compound & space group & case & theory & remark & result \\
\hline
PaCo$_{4}$In intermetallic & F-43m, cubic & - & r²SCAN & - & bulk modulus 152 GPa \\
magnesium metatitanate & P2$_{1}$/c, monoclinic & (010) facet & r²SCAN & - & surface energy 1.18 J/m2 \\
CsLaTaNbO$_{7}$ & Pc, monoclinic & - & r²SCAN & - & net moment 0.00 μB/atom \\
Ba$_{2}$Sc$_{4}$Pt$_{3}$Sb$_{4}$S$_{2}$ & P-4m2, tetragonal & - & r²SCAN & - & density 7.04 g/cm³; cohesive energy 5.06 eV/atom; states at Fermi level 0.124 per eV per atom \\
Ba$_{4}$Al$_{6}$O$_{12}$(O$_{2}$) & Fmm2, orthorhombic & - & DD-r2SCANH with spin-orbit coupling & - & calculated band gap 6.32 eV \\
strontium aluminum oxide Sr$_{4}$Al$_{6}$O$_{13}$ & I-43m, cubic & - & HSE & - & calculated least direct gap 4.96 eV \\
hafnium zirconium manganese silicide HfZr$_{3}$Mn$_{4}$Si$_{4}$ & Pm, monoclinic & - & r²SCAN & - & shear modulus 101 GPa; Young's modulus 240 GPa \\
MgAl$_{2}$GeAs$_{4}$ & I-42m, tetragonal & - & r²SCAN & - & calculated least direct gap 1.84 eV \\
ZrSb3 & P21/m & (001) surface & r2SCAN+D3 & - & surface energy 0.26 J/m2 \\
calcium magnesium selenide Ca$_{3}$MgSe$_{4}$ & Pm-3m, cubic & - & r2SCAN+rVV10 & - & volume 24.6 Å³/atom \\
LiAlGeO4 & P4122 & neutral O vacancy, O-rich & r2SCANh & - & defect formation energy 5.65 eV \\
BaLaMgWO$_{5}$N & P1, triclinic & - & r²SCAN & - & volume 13.1 Å³/atom \\
cerium zinc zirconium nitride CeZnZr$_{3}$N$_{6}$ & Cmc2$_{1}$, orthorhombic & - & r²SCAN & - & shear modulus 97 GPa; Young's modulus 248 GPa \\
magnesium cadmium zinc oxide MgCdZn$_{3}$O$_{5}$ & P2$_{1}$/c, monoclinic & - & HSE & - & calculated band gap 2.60 eV \\
Ba5PbBi6O17F & P1 & - & HSE & - & calculated band gap 0.62 eV \\
Ti3Au4N2 & P-3m1 & - & r²SCAN & - & net moment 0.00 μB/atom \\
BaV4C4 & P-42m & - & r²SCAN & - & largest atomic moment 0.32 μB; magnetisation 0.00 T; size of the spin polarisation at Fermi level 0.00 %; lead of parallel spins over the best other order -7.3 meV per magnetic atom \\
titanium silicide Ti$_{2}$Si & I4/mcm, tetragonal & - & GGA-PBEsol & - & calculated band gap 0.00 eV \\
half-Heusler NbRuSb & - & - & r²SCAN & - & volume 19.5 Å³/atom \\
calcium niobium oxide CaNbO$_{3}$ & Pnma, orthorhombic & (012) facet & r²SCAN & perhaps lowered by a distortion & surface energy 1.29 J/m2 \\
calcium ruthenium antimonide CaRuSb & P4/nmm, tetragonal & - & r²SCAN & - & density 6.34 g/cm³; energy above competing phases 113 meV/atom; cohesive energy 4.27 eV/atom; states at Fermi level 0.64 per eV per atom \\
titanium gallium boride Ti$_{9}$Ga$_{4}$B$_{12}$ & P-6m2, hexagonal & - & r²SCAN & - & volume 10.9 Å³/atom \\
aluminum & P4$_{1}$32, cubic & - & GGA-PBEsol & - & energy of formation 0.07 eV/atom \\
Sr$_{4}$As$_{2}$O & I4/mmm, tetragonal & - & r2SCAN+rVV10 & - & volume 27.1 Å³/atom \\